Calculations on Zr5S2 [#15] with DFT (r2SCAN) yield a colour CIELAB (L*) of 80, a colour CIELAB (a*) of 0.00, a colour CIELAB (b*) of 2 and a colour CIELAB (C*) of 2. Calculations on C10H14B2Cl4MnN2O4 [P-1] with r2SCAN+rVV10 yield a hole mass (at 6° from a) of 23 m_e. Calculations on BaPtZn2Ge [I4mm] with DFT (r2SCAN) yield a calculated band gap with spin-orbit coupling of 0.00 eV. Calculations on CaY2Sn2 [#127] with DFT (r2SCAN) yield an interband ε2 (3 eV) of 12 and an interband ε2 (5 eV) of 8.5.